DFT results

Crystal; Symmetry; System; Functional; Remark; Result
Ga2Se5; I4/m; -; r²SCAN+rVV10; -; "D_calc 5.21 g/cc; E_hull (compound itself excluded from the hull) 39 meV per atom; cohesive energy Ec 3.25 eV per atom"
Zr5Te4; I4/m; (210) surface; r2SCAN meta-GGA; -; work function Φ 3.51 eV
BaCuSbH; P4/nmm; -; r²SCAN+rVV10; -; "photon-energy span of the optically clear window above the lowest-lying plasmon mode 0.33 eV; width of the spectral range with hyperbolic behavior 0.23 eV; chroma in the L*a*b* color space 8; lightness L* 60; color coordinate a* 2; b* component in CIE L*a*b* color space -8"
Ag2BeSiO4; Pc; -; HSE06 hybrid DFT; -; calculated minimum vertical gap between the valence and conduction bands 2.82 eV
NaCa2Br5; Cmcm; -; HSE06 hybrid DFT; -; calculated band-gap energy 5.51 eV
bismuth manganese trioxide (BiMnO3); Cc; -; r²SCAN+U; with spin-orbit coupling; E_hull (compound itself excluded from the hull) 32 meV per atom
Sm3IrO7; P212121; -; r2SCAN meta-GGA; 4f moments left out; net magnetization 0.00 μB/atom
LiMgNbO4; Imma; -; r²SCANh; -; calculated band-gap energy 4.13 eV
Sr3LaTi4N8; Cmm2; -; r2SCAN meta-GGA; -; "D_calc 5.11 g/cc; E_hull (compound itself excluded from the hull) 26 meV per atom; cohesive energy Ec 5.76 eV per atom; DOS at the Fermi level 0.25 per eV per atom"
GaBCH3F3; P-3m1; -; r²SCAN+D4; -; calculated band-gap energy 5.20 eV
Zr2BSe; R-3m; (0001) face; r2SCAN meta-GGA; -; surface energy 1.29 J/m²
GaAl3N4; Pm; -; r²SCAN with the gap of HSE06, with independent particles; -; "film k at 193 nm 0.22; thin-film refractive index (n) at λ = 193 nm 2.57"
Hf3Te2Se4; P31m; temperature: 300, carriers: electrons, doping: 19; r2SCAN meta-GGA; -; "best-to-worst-axis S²σ ratio at 300 K from AMSET, at the electron concentration that maximizes the best-axis S²σ 13.6; peak dimensionless figure of merit for electron carriers at 300 K with an assumed phonon thermal conductivity κph 0.76; electron deformation potential 2.6 eV; ε∞ (AMSET input) 11.7"
(ClO2)PF6; C2/c; -; BSE on r²SCAN; -; "X-ray linear dichroism (XLD) at the chlorine K edge 1.38 Mb; BSE core-exciton binding energy of the first Cl K-edge peak 6.1 eV"
(NO)(B2F7); P1; (011) surface; r²SCAN+rVV10; -; surface energy 0.14 J/m²
AgRh3Se8; R-3; -; r²SCAN+rVV10; -; "D_calc 7.55 g/cc; E_hull (compound itself excluded from the hull) 42 meV per atom; cohesive energy Ec 3.92 eV per atom; DOS at the Fermi level 0.51 per eV per atom"